First-principles data

Crystal; System; Method; Remark; Areal density of Hf(film)–W(electrode) contacts [per nm²]; Closest Hf(film)···W(electrode) contact [Å]; Mean contact distance d(Hf_film–W_electrode) [Å]
orthorhombic (Pca2_1) Hf0.5Zr0.5O2(001) ferroelectric capacitor with W(110) electrodes at zero bias; 8 cation planes thick, ordered alloy, bcc W strained to fit the film, abrupt single-domain model, polarization counted from cubic fluorite, with Y in place of all the outermost cations and 1/2 O removed for each outermost cation at its top interface, polarized toward the top interface, at the interface that the polarization points away from; r²SCAN+rVV10; not checked against measurements; 15.1; 2.92; 3.50